First-principles data

At the MS-B86bl level, CsRbCaBrI3 (#44) shows a formation energy per atom of -1.7 eV per atom.

According to rev-vdW-DF2, LaTaAs2 (R-3m) has a formation energy per atom of -0.8 eV per atom.

At the PBEsol level, Hf2GaZn3 (#166) shows a formation energy per atom of -0.3 eV per atom.

According to r2SCAN, SrInP (#156) has a formation energy per atom of -0.8 eV per atom.

According to PBEsol, Ti4Fe (#87) has a formation energy per atom of -0.2 eV per atom.

According to PBEsol, VSiC2 (#160) has a formation energy per atom of 0.1 eV per atom.

At the vdW-DF-cx level, Sr2ZnBi2 (Cmc21) shows a formation energy per atom of -0.7 eV per atom.

At the MS-B86bl level, NbTiS3Te (P3m1) (remark: doubtful: it includes the strain energy of another functional's geometry) shows a formation energy per atom of -0.9 eV per atom.